Simulation summary

TaCu₅ in P6̄2m / DFT-r2SCAN / reflectance at 589 nm: 53.10 % / n(589 nm): 3.462 / extinction coefficient κ (λ = 589 nm): 3.101 / extinction coefficient κ (λ = 193 nm): 1.906
Hg₃CdS₄ in P4̄3m / DFT-PBEsol / reflectance at 589 nm: 27.11 % / n(589 nm): 2.998 / extinction coefficient κ (λ = 589 nm): 0.684 / n(193 nm): 2.103 / extinction coefficient κ (λ = 193 nm): 1.376
Sr2Ir in C2/m / DFT-r2SCAN / reflectance at 589 nm: 40.09 % / n(589 nm): 2.554 / extinction coefficient κ (λ = 589 nm): 2.103 / n(193 nm): 1.030 / extinction coefficient κ (λ = 193 nm): 1.198
LaLu₂TaO₇ in Cmcm, +1.5% biaxial strain in the (001) plane / HSE06+BSE / reflectance at 589 nm: 13.50 % / n(589 nm): 2.162
Ge₅S₂SeTe₂ in I4mm / GW (G0W0 from r2SCAN) / reflectance at 589 nm: 61.71 % / n(589 nm): 4.218 / extinction coefficient κ (λ = 589 nm): 4.104 / n(193 nm): 1.134 / extinction coefficient κ (λ = 193 nm): 2.135
Cu₄Al in P2₁3, +3% biaxial strain in the (001) plane / DFT-PBEsol / reflectance at 589 nm: 66.64 % / n(589 nm): 2.412 / n(193 nm): 1.153 / extinction coefficient κ (λ = 193 nm): 1.745
CdHfF6 in P4/mmm, -2.25% biaxial strain in the (001) plane / DFT-r2SCAN (remark: doubtful: differences from other cells or methods may come from unequal k-meshes, smearings or other settings) / reflectance at 589 nm: 2.557 % / n(589 nm): 1.381 / extinction coefficient κ (λ = 589 nm): 0.003
TaW₄Mo₅ in P4/mmm / DFT-PBEsol (remark: doubtful: two programs disagree under PBEsol) / reflectance at 589 nm: 51.27 % / n(589 nm): 3.396 / extinction coefficient κ (λ = 589 nm): 2.925 / extinction coefficient κ (λ = 193 nm): 2.941
CaPbAl₂O₅ in Cm / DFT-PBEsol / reflectance at 589 nm: 17.79 % / n(589 nm): 2.459 / extinction coefficient κ (λ = 589 nm): 0.002 / n(193 nm): 2.025 / extinction coefficient κ (λ = 193 nm): 1.139
PbSnSTe in I4̄m2 / DFT-r2SCAN / reflectance at 589 nm: 59.22 % / n(589 nm): 5.031 / extinction coefficient κ (λ = 589 nm): 3.601 / n(193 nm): 1.093 / extinction coefficient κ (λ = 193 nm): 1.433
SnPtNi₆ in P4/mmm / DFT-PBEsol / reflectance at 589 nm: 68.17 % / extinction coefficient κ (λ = 589 nm): 4.176 / n(193 nm): 1.452 / extinction coefficient κ (λ = 193 nm): 1.957
Zr₂WSi₂ in P4/mbm, +1.6% biaxial strain in the (001) plane / DFT-PBEsol / reflectance at 589 nm: 49.14 % / n(589 nm): 3.531 / extinction coefficient κ (λ = 589 nm): 2.691 / n(193 nm): 2.246 / extinction coefficient κ (λ = 193 nm): 2.567
Bi in Pnma / DFT-PBEsol / reflectance at 589 nm: 95.64 % / n(589 nm): 0.330 / extinction coefficient κ (λ = 589 nm): 5.334 / n(193 nm): 0.940 / extinction coefficient κ (λ = 193 nm): 2.094 [measured: Bi (R-3m): refractive index = 1.9 (at 589.3 nm, polarization of reflected light)]
CsRbLa₂O₄ in P6̄m2, -2% uniaxial strain along [1-100] / HSE06+BSE / reflectance at 589 nm: 11.97 % / n(589 nm): 2.058
TiSn₃SSe₇ in Pm, -2.4% biaxial strain in the (001) plane / r2SCAN+rVV10 / reflectance at 589 nm: 28.78 % / n(589 nm): 3.080 / extinction coefficient κ (λ = 589 nm): 0.807 / n(193 nm): 2.032 / extinction coefficient κ (λ = 193 nm): 2.369
trigonal elemental selenium / mBJ / reflectance at 589 nm: 28.87 % / n(589 nm): 3.292 / extinction coefficient κ (λ = 589 nm): 0.301 / n(193 nm): 1.882 / extinction coefficient κ (λ = 193 nm): 0.906 [measured: refractive index = 2.79 (trigonal, single crystal, at 1060 nm, in the basal plane, 296 K)]
Hg₄Se₃S in P1̄ / MVS (remark: doubtful: the cells may differ in a second way, such as a distortion that only some of them made, so their differences needn't come from the stated change) / reflectance at 589 nm: 24.18 %
Au₆InSn in Cmmm, +0.75% shear strain between [100] and [010] / DFT-r2SCAN / reflectance at 589 nm: 74.06 % / n(589 nm): 1.691 / extinction coefficient κ (λ = 589 nm): 4.340 / n(193 nm): 1.185 / extinction coefficient κ (λ = 193 nm): 1.764
RuO2 in P42/mnm, +2.25% shear strain between [100] and [001] / DFT-PBEsol / reflectance at 589 nm: 42.05 % / n(589 nm): 0.698 / extinction coefficient κ (λ = 589 nm): 1.391 / n(193 nm): 2.275 / extinction coefficient κ (λ = 193 nm): 1.276
MgSn₃C in Pm3̄m / DFT-r2SCAN / reflectance at 589 nm: 90.76 % / n(589 nm): 0.804 / extinction coefficient κ (λ = 589 nm): 5.617 / n(193 nm): 0.379 / extinction coefficient κ (λ = 193 nm): 1.958
V3B2 in P4/mbm, -0.8% biaxial strain in the (001) plane / DFT-r2SCAN (remark: doubtful: two programs disagree under PBEsol) / reflectance at 589 nm: 53.93 % / extinction coefficient κ (λ = 589 nm): 3.180 / extinction coefficient κ (λ = 193 nm): 2.416
Nb₂WSi₃C₆ in P3m1 / DFT-PBEsol / reflectance at 589 nm: 31.60 % / n(589 nm): 2.955 / extinction coefficient κ (λ = 589 nm): 1.280 / n(193 nm): 2.480 / extinction coefficient κ (λ = 193 nm): 2.213
SrCaAl2O5 in Cm / HSE06+BSE / reflectance at 589 nm: 8.478 % / n(589 nm): 1.821
Pb₃Cl₂Br₄ in P3̄m1 / HSE06+BSE / reflectance at 589 nm: 17.68 % / n(589 nm): 2.451
Hg₂Sn₂S₃Te in Cm / DFT (LDA) / reflectance at 589 nm: 47.84 % / n(589 nm): 3.703 / extinction coefficient κ (λ = 589 nm): 2.506 / n(193 nm): 1.146 / extinction coefficient κ (λ = 193 nm): 1.730
Nb₃W₄Mo in P4/mmm / DFT-r2SCAN / reflectance at 589 nm: 56.95 % / n(193 nm): 1.041 / extinction coefficient κ (λ = 193 nm): 3.331
CaAuAs in P6̄m2, +2.4% uniaxial strain along [1-100], other dimensions held / DFT-PBEsol / reflectance at 589 nm: 46.67 % / n(589 nm): 3.676 / extinction coefficient κ (λ = 589 nm): 2.389 / n(193 nm): 1.437 / extinction coefficient κ (λ = 193 nm): 1.905
Ni₃AlSi₂ in P4/mmm, at 2.5 GPa / DFT-r2SCAN / reflectance at 589 nm: 54.94 % / n(589 nm): 2.896 / extinction coefficient κ (λ = 589 nm): 3.244 / n(193 nm): 2.990 / extinction coefficient κ (λ = 193 nm): 2.629
TaP in I41md, +3% biaxial strain in the (100) plane / DFT-r2SCAN / reflectance at 589 nm: 47.26 % / n(589 nm): 3.949 / n(193 nm): 2.423 / extinction coefficient κ (λ = 193 nm): 2.508
BeZrIrAl in P42/mmc / DFT-PBEsol / reflectance at 589 nm: 52.93 % / n(589 nm): 3.916 / extinction coefficient κ (λ = 589 nm): 3.018 / n(193 nm): 1.700 / extinction coefficient κ (λ = 193 nm): 2.653
IrSeSO₈ in Cm / r2SCAN+D3(BJ) / reflectance at 589 nm: 14.62 % / n(589 nm): 2.179 / extinction coefficient κ (λ = 589 nm): 0.320 / n(193 nm): 1.747 / extinction coefficient κ (λ = 193 nm): 0.770
Pd₂AuSn in Pmmm, on the lattice of Pd2CuSn / DFT-PBEsol / reflectance at 589 nm: 59.07 % / n(589 nm): 2.896 / extinction coefficient κ (λ = 589 nm): 3.623 / n(193 nm): 1.695 / extinction coefficient κ (λ = 193 nm): 1.804